Ce4O10Pa in I4/mmm | r2SCAN | CIELAB lightness 53 | CIELAB a* 1 | b* (CIELAB color) -9 | CIE 1976 a,b chroma 9
HfZr2 in Cmcm | r2SCAN | ⟨q_Bader⟩(Hf) -0.59 e | ⟨q_Bader⟩(Zr) 0.29 e
SrAg6Si2 in P4/mmm | HSE06 | calculated electronic band gap 0.0 eV
AgAs2O8Ta in P-3m1 | r2SCAN | electron effective mass in the ab plane 0.57 m₀ | effective electron mass in the c direction 4.3 m₀
Ag5La2Mg5 in Pmmm | r2SCAN | 450 nm reflectance 51 % | 550 nm reflectance 66 % | 633 nm reflectance 71 % | 650 nm reflectance 72 %
CuF6MgNa in P312 | r²SCAN shifted to the HSE06 gap | static index of refraction (electronic only) 1.51 | ε∞ 2.27 | optical constant n at 589 nm 1.53 | long-wavelength birefringence 0.047 | double refraction for 589 nm light 0.054 | reciprocal dispersive power 24
Ca2Au2AsP in P-6m2 | r2SCAN | EFG Vzz (Ca) 0.07 ×10²¹ V/m² | asymmetry parameter of the electric field gradient at Ca 0.00 | magnitude of e²qQ/h at the Ca site 0.066 MHz | frequency of the uppermost Ca NQR line 0.014 MHz | EFG Vzz (As) -12.9 ×10²¹ V/m² | asymmetry parameter of the electric field gradient at As 0.00
MnSbZn in P2_1/m | r2SCAN | volume per atom 19 Å³ per atom
Bi3LaPd3 in P6_3/m | r²SCAN+rVV10 | optical absorption per unit volume of a small spherical particle in water between 400 and 700 nm 16 μm²/μm³ | optical absorption per unit volume of a small spherical particle in water between 700 and 1350 nm 5.9 μm²/μm³
LiTlOsBr6 in P-31c | r²SCAN+rVV10 | calculated min. direct gap 0.50 eV | calculated band gap with SOC 0.05 eV
Al8HfY3 in P3m1 | r2SCAN | bare intraband plasma frequency ħω_p 3.23 eV | minimum unscreened plasma energy over polarizations 2.81 eV | energy of the lowest-lying plasmon 14.81 eV | αs (opaque sample) 41 % | fraction of daylight transmitted by a 10-nm-thick film 17 % | width of the photon-energy range with hyperbolic dispersion 0.00 eV
O2Pu2S in P-3m1 | r2SCAN | hole eff. mass (ab plane) 5.9 m₀ | c-axis hole mass mh,c 1.7 m₀